Calculated properties

Within DFT-HSE06, rhombohedral BaCN2 (R-3m, no. 166) is found to have a static k value of 9.1. orthorhombic Ir3Mg2Ge (Cmmm, no. 65) was studied in DFT-r2SCAN, where its E_f equals -0.44 eV per atom. Within an independent-particle absorption spectrum (r²SCAN, shifted to HSE06's gap), GaGeSiP (R3m) is found to have an ε∞ (IPA) of 10.68, a long-wavelength birefringence in the independent-particle approximation of 0.068, an independent-particle refractive index in the long-wavelength limit of 3.27, a spread of the absorption onset energy E_onset between polarisations of 0.18 eV and a theoretical energy of the absorption threshold above the fundamental gap of 1.12 eV. Within DD-RSH-CAM, SiN (Cmc21) is found to have a theoretical energy by which the lowest direct gap exceeds the band gap with the DD-RSH-CAM functional of 0.76 eV. Within DFT-r2SCAN, monoclinic Bi2AgRbO4 (C2/m, no. 12) is found to have a theoretical Eg^dir of 2.37 eV. rhombohedral Pb2SI2 (R-3m, no. 166) was studied in r²SCAN+rVV10, where its mean atomic volume equals 35.0 Å3/atom. When NiH (Fm-3m) is measured, the formation enthalpy is -4.4 kJ/mol. Within DFT (LDA), rock-salt NiH (compare: elements) is found to have a volume in the local-density approximation of 6.00 Å3/atom and an E_f (LDA) of -0.219 eV per atom. monoclinic LiO2 (C2/m, no. 12) was studied in DFT-HSE06, where its theoretical E_gap equals 2.08 eV. rhombohedral Sc2CS (R-3m, no. 166) was studied in DFT-r2SCAN, where its E_f equals -1.55 eV per atom. Within r²SCAN+rVV10, MgInN (P-3m1) is found to have a spectral width of the hyperbolic region of 1.24 eV, a C*ab of 12, a lightness L* of 79, an a* value of 1, a b* (yellowness/blueness) of 12 and a lowest plasma energy ħω_p over all polarisations of 2.65 eV. Within r²SCAN+rVV10, orthorhombic HgLi2SBr2 (Cmc21, no. 36) is found to have a mean atomic volume of 25.1 Å3/atom. Mg3GaN3 (R3m) was studied in a calculation of effective masses (r²SCAN on HSE06's structure, without spin-orbit coupling), where its average effective mass of holes with the r²SCAN functional equals 4.10 m₀, its conduction-band density of states effective mass equals 0.19 m₀, its electron effective mass in the lightest direction equals 0.18 m₀, its m*e along the heaviest axis equals 0.21 m₀, its vertical energy gap from the conduction band edge to the next band up equals 2.76 eV and its valence-band DOS effective mass equals 9.25 m₀. Within DFT-PBEsol, tetragonal HgSr2Na2 (P4/mmm, no. 123) is found to have an E_f of -0.24 eV per atom. Within AMSET in PBEsol with spin-orbit coupling, rhombohedral SnBaTe2 (R-3m, no. 166) (temperature: 600, carriers: holes, doping: 19) is found to have an AMSET-predicted Seebeck coefficient α at nh = 10¹⁹ cm⁻³ and T = 600 K of 421 μV K⁻¹. tetragonal BeSn4O8B2 (P-4, no. 81) was studied in r²SCAN with independent particles and HSE06's gap, where absorption reaches 1 per μm, where its photon energy at α = 1 × 10⁴ cm⁻¹ equals 2.16 eV. Within DFT-r2SCAN, orthorhombic Zn3Rh2Y (Pma2, no. 28) is found to have a mean atomic volume of 16.5 Å3/atom. rhombohedral Sn2CdCaO6 (R3, no. 146) was studied in DFT-HSE06, where its theoretical E_gap equals 3.10 eV. monoclinic K2Ge3O7 (C2/c, no. 15) was studied in DFT-HSE06, where its theoretical Eg^dir equals 4.81 eV. K2CuP (Cmcm) was studied in PBEsol, Reuss's bound at 300 K, where its PBEsol-calculated K_Reuss at 300 K equals 22.1 GPa. LaBiS2I2 (Pmm2) was studied in r²SCAN+D4, where its electron effective mass equals 0.30 m₀. Within G0W0 with spin-orbit coupling, rhombohedral Nb3Rb4SbO12 (R-3m, no. 166) is found to have a theoretical E_gap of 3.45 eV. Within a calculation of effective masses (r²SCAN on HSE06's structure, without spin-orbit coupling), CsBa2Ta3O10 (P4/mmm) is found to have a ⟨mh*⟩ of 2.31 m₀, a conduction-band density of states effective mass of 0.86 m₀, an electron effective mass in the lightest direction of 0.30 m₀, a vertical energy gap from the conduction band edge to the next band up of 0.64 eV, a valence-band DOS effective mass of 4.08 m₀ and a mh* along the lightest direction of 1.54 m₀. orthorhombic ReLa2C2 (Pnma, no. 62) was studied in DFT-PBEsol, where its mean atomic volume equals 18.6 Å3/atom. NaZr2N3 (Immm) was studied in DFT-r2SCAN, where its optical dielectric constant entering the Fröhlich polaron model equals 8.79 and its static relative permittivity εs entering the polaron model equals 100.3. Within DFT-r2SCAN, rhombohedral ordered TiW0.5Mo1.5Re2 (R-3m, no. 166) is found to have an E_f of -0.24 eV per atom. Li5Pd4Zn2Ga7 (P-3m1) was studied in DFT-r2SCAN, where its mass per unit volume equals 7.07 g/cm3, its energy above the convex hull of competing phases equals 25 meV/atom, its cohesive energy Ec equals 3.10 eV per atom and its D(EF) equals 0.25 per eV per atom. Within DFT-HSE06, triclinic NbCa3LiN4 (P-1, no. 2) is found to have a theoretical Eg^dir of 3.29 eV. Hf2In3C (P-3m1) was studied in r²SCAN+rVV10, where its maximum plasma frequency over all directions equals 6.69 eV and its ħω_p,max − ħω_p,min equals 4.63 eV. CdI2-type HfS2 was studied in r²SCAN+rVV10, where its mean atomic volume equals 22.4 Å3/atom. Within an optimally tuned hybrid (PBE-based, with a spin-orbit correction), trigonal Rb6OSe2 (P-3m1, no. 164) is found to have a min. direct gap minus Eg (optimally tuned hybrid DFT) of 0.00 eV. monoclinic Bi2Ba (P21/m, no. 11) was studied in r²SCAN+rVV10, where its E_f equals -0.82 eV per atom. tetragonal Al3CaGe (I4mm, no. 107) was studied in r²SCAN, from the optical spectrum, where its plasma frequency ωp of the free electrons equals 5.48 eV.